Compound; Symmetry; System; Theory; Remark; Result
the gas-phase dissociative ionization e⁻ + Sn(OH)(dmamp) → Sn(dmamp) + OH⁺ + 2 e⁻; -; dmamp: 1-dimethylamino-2-methyl-2-propoxo; ωB97M-V//ωB97X-D3(BJ); not checked against measurements; thermochemical threshold energy at 0 K 17.18 eV
a-InGaZnO4; -; O atom (bonded to 3 In at 2.08 to 2.14 Å), pristine, quenched model 2; LAK on r2SCAN geometries; "such values missed their lab check; a learned potential made the glass"; quadrupole coupling C_Q of ¹⁷O 4.53 MHz
loss of one CH3C(CH2)CH3 ligand from Ti(CH3C(CH2)CH3)F3* to form TiF3* and CH3C(CH2)CH3* on aluminum-terminated Al3Ti(110); -; -; r2SCAN+rVV10//rev-vdW-DF2; "this method puts whole depositions too far uphill; may include the slab's own magnetism"; reaction energy (each species adsorbed separately) 0.40 eV
Hf-substituted InGaZnO4 (R3m, 25% of the In sublattice, 3.1×10²¹ cm⁻³); -; crystalline, Ga and Zn in distinct layers, ordered neutral dopants, lattice constants fixed at pristine r2SCAN values, SOC neglected; r²SCAN; not checked against measurements; "mean energy of the Hf d level in the conduction band (above the valence band edge) 5.32 eV; bottom of the Hf d level in the conduction band (above the valence band edge) 4.22 eV; top of the Hf d level in the conduction band (above the valence band edge) 6.73 eV; filling of the Hf d level in the conduction band 0.0 %; share on Hf of the Hf d level in the conduction band 48 %"
an isolated pair of neutral Nb and Ba atoms; -; lowest electronic state found, head-on collision, by centre-of-mass energy; scalar-relativistic Hartree-Fock; not checked against measurements; "distance of closest approach (at 1 eV) 2.450 Å; distance of closest approach (at 3 eV) 2.195 Å; distance of closest approach (at 10 eV) 1.878 Å; distance of closest approach (at 30 eV) 1.586 Å; distance of closest approach (at 100 eV) 1.271 Å; distance of closest approach (at 300 eV) 0.986 Å"
CoSi2; Fm-3m; Cu migration by the interstitial mechanism; optB86b-vdW on r2SCAN geometries; "not checked against measurements; a lower, disordered structure isn't counted"; "migration barrier (in all three dimensions) 2.75 eV; solution energy at the highest saddle (against bulk Cu) 3.52 eV; energy of the true interstitial above the lowest form, where it takes a host atom's site 0.20 eV; migration barrier as a true interstitial, never resting on a host atom's site 3.93 eV"
amorphous HfO2 sandwiched between TiN(001) electrodes with 5.2 additional O atoms/nm²; -; "Ti atom (bonded to 5 O at 1.77 to 2.49 Å and 1 N at 2.23 Å; bonded to the added O; 2.0 Å into the amorphous HfO2 from the electrode's outer plane) at interstitial O (1.5 Å into the amorphous HfO2 from the electrode's outer plane) in a stack"; PBEsol ΔSCF on r2SCAN geometries; "atoms' shifts narrowly missed their lab check; one small model of the interface; the stack has a lower, rebuilt form; includes a wider rearrangement of the stack; atoms move off their sites; a final state screened by an electron from the metal, up to 1 eV under the poorly screened one"; "core-level Ti 2p3/2 binding energy (from the Fermi level, calibrated to one measured line) 456.98 eV; core-level Ti 2p binding-energy shift (relative to the mean line inside the electrode without the defect) 1.47 eV; initial-state part of the Ti 2p shift (relative to the mean line inside the electrode without the defect) 0.73 eV; final-state (screening) part of the Ti 2p shift (relative to the mean line inside the electrode without the defect) 0.74 eV"
BO_ads on molybdenum (321); -; -; rev-vdW-DF2; this method missed its lab check; formation energy (against BH3(g), H2O(g) and H2(g)) -3.21 eV
gas-phase reaction Si(CH3)2(N(CH3)2)2 + cyclo[NHSiH2NHSiH2] → Si(CH3)2(N(CH3)2)(NHSiH2NHSiH2N(CH3)2); -; "second reactant: a molecular model of a silazane ring of two Si; surface modeled: silicon nitride"; PBE0-D3(BJ)//ωB97X-D3(BJ); "not checked against measurements; a structure keeps a stray imaginary mode"; activation enthalpy at 298 K (from separated reactants, singlet path) 39.3 kJ/mol
carbon-doped oxide (SiCOH) with two CH3 for every three Si (amorphous Si27C18O45H54 model); -; reaction Si-CH3 + H2O → Si-OH + CH4 of one molecule with one Si-CH3 bond, attack at the Si of one SiO3C1 unit, 1.84 Å bond picked for low final-state energy, leaving C attached to 3 H and 1 Si at 107°, 112° and 113° to this bond; rev-vdW-DF2 on r2SCAN+rVV10 geometries; "the same calculation in r2SCAN+rVV10 missed its lab check on reaction energies; the glass is a bond-switching model"; reaction energy (from the free gas and the empty glass, with the by-product removed to the gas, negative if favourable) -1.24 eV
monoclinic P21/c phase of Hf0.25Zr0.75O2 with 6.25% uncompensated vacancies on the O sublattice; -; relaxed lattice parameters and positions (zero stress), one Zr24Hf8O60 SQS, no configurational averaging; r2SCAN+rVV10; not checked against measurements; energy relative to the polar Pca21 phase -26.4 meV per formula unit
clean TiN(100); -; "reaction [C6H6N]* + Ru(dmbd)(CO)3 → [C6H6N]Ru(dmbd)(CO)2* + CO (Ru(dmbd)(CO)3 = tricarbonyl(2,3-dimethylbutadiene)ruthenium) at a full inhibitor layer of aniline (bound by aniline → C6H6N* + ½ H2; 4.5 per nm²), less one molecule per cell,, cell footprint 1.78 nm²"; r2SCAN+rVV10; "not checked against measurements; an unconfirmed saddle"; "transition-state energy (relative to the separated reactants) 1.76 eV; activation barrier (from the adsorbed state) 2.30 eV"
HCl adsorbed at the a-Si3N4 surface with 4.3 nm⁻² NH2 and 4.3 nm⁻² NH; -; coverage 0.86 per nm², reacted: split into Cl (unbound) and H (on N), 1 Cl-H bond opened; r2SCAN+rVV10; "not checked against measurements; one small patch, and a learned potential made the glass; the surface is metastable, as it has a lower form; other products may be lower"; reactive adsorption energy from the gas (negative if exothermic) -1.41 eV
amorphous In-Ga-Zn oxide (In:Ga:Zn = 3:2:1); -; "O atom (bonded to 3 In and 1 Ga; 2.78 Å from the defect) at an O vacancy holding one H (charge -1; as H on metal; the missing O was bonded to 3 In and 1 Ga; nearest metals Ga at 1.6 Å, In at 1.7 Å, In at 2.3 Å, In at 2.5 Å and Ga at 3.7 Å)"; r²SCAN; "such values missed their lab check; a learned potential made the glass; it may ionize in a larger cell; metals trap two of the electrons, and in HSE06 such forms are almost never as stable as charge +1"; "quadrupole coupling C_Q of ¹⁷O 2.87 MHz; field-gradient asymmetry η 0.55"
clean NiAl(110); -; "surface Ni atom (bonded to 6 Al and 4 Ni, and to 2 C of the adsorbate; level with the adsorbate-free surface's top heavy atom) beside intact adsorbed hexafluoroacetylacetone (enol), areal coverage of 1.08 per square nanometer"; r2SCAN on r2SCAN+rVV10 geometries; -; "Bader charge of Ni (ground state) -1.13 e; Bader charge of Ni (with the core hole, counting its charge) -0.54 e"
orthorhombic Ta3B4 (tantalum boride); Immm, no. 71; -; rev-vdW-DF2; not checked against measurements; "harmonic free energy of formation at 200 °C -0.765 eV/atom; harmonic free energy of formation at 300 °C -0.762 eV/atom; harmonic free energy of formation at 400 °C -0.759 eV/atom"
cubic Ir; Fm-3m, no. 225; Li substituting for Ir at the (111) coherent twin boundary; r²SCAN; not checked against measurements; segregation energy (on the site nearest the fault plane, negative if bound) -0.222 eV
gas-phase dissociation IrCp(CO)(PMe3)⁻ → IrCp(PMe3)⁻ + CO; -; -; ωB97M-V//ωB97X-D3(BJ); "not checked against measurements; the ion is at best metastable; a dipole-bound anion wouldn't show in this basis"; dissociation energy at 0 K 1.80 eV
4H-SiC(0001), with one H on each top Si atom; -; "Ru atom (in H3O4Ru; bonded to 4 O, and to 2 Si and C of the surface) of reacted RuO4 (split into ORu (on C and Si) and 3 × OH (with H from the slab, on Si)), coverage 1.02 per nm²"; r2SCAN+rVV10; other products may be lower; "shortest bond length Ru-O 1.74 Å; longest bond length Ru-O 2.25 Å; shortest bond length Ru-Si (to the surface) 2.33 Å; longest bond length Ru-Si (to the surface) 2.48 Å; bond length Ru-C (to the surface) 2.42 Å; height above the adsorbate-free surface's top heavy atom 1.8 Å"
bare Pt(111) slab; -; one impact of a neutral 14.3 eV Xe atom, impact at 45° to the surface normal on a slab at 0 K, incoming line at perpendicular distances of 1.17 and 1.94 Å from two uppermost Pt atoms, depth positive below the highest host atom and negative above; r2SCAN molecular dynamics; one trajectory, not a mean; "kinetic energy of the slab (at 84.3 fs) 1.32 eV; kinetic energy of the slab (at 92.6 fs) 3.50 eV; kinetic energy of the slab (at 134.2 fs) 3.09 eV; kinetic energy of the slab (at 173.5 fs) 2.57 eV; kinetic energy of the slab (at 232 fs) 2.06 eV; kinetic energy of the slab (at 271.1 fs) 2.24 eV"
cubic Mo3Si (molybdenum silicide); Pm-3n, no. 223; Si substituting for Mo and paired with an Mo self-interstitial, minimum-energy arrangement from the configurations searched; PBEsol + dilute-defect thermodynamics; not checked against measurements; "effective (Arrhenius) formation energy at 300 °C (stoichiometric crystal) 6.38 eV; effective (Arrhenius) formation energy at 300 °C (0.2 at.% excess Mo) 7.75 eV; effective (Arrhenius) formation energy at 300 °C (0.2 at.% excess Si) 5.01 eV"
O vacancy with added Cl near the amorphous HfO2/amorphous In2O3 interface; -; z = 2.4 Å into amorphous In2O3, with z = 0 at interface 1; HSE06; "one site in one model; the glass itself may hold the carrier; includes a wider rearrangement of the stack; this method missed its lab check"; transition level above valence band of amorphous In2O3 (+3/+1) 1.11 eV
gas-phase dissociation SnMe(OMe)2⁻ → Sn(OMe)2⁻ + CH3; -; -; ωB97M-V//ωB97X-D3(BJ); not checked against measurements; dissociation energy at 0 K 2.56 eV
6-cation-layer rutile (P42/mnm) GeO2(110) slab in vacuum; -; nothing adsorbed on either face; r2SCAN+rVV10; not checked against measurements; "spacing between cation layers 1 and 2 (counted from the surface, mean of both faces) 3.139 Å; spacing between cation layers 2 and 3 (counted from the surface, mean of both faces) 3.124 Å; spacing between cation layers 3 and 4 (counted from the surface, mean of both faces) 3.109 Å"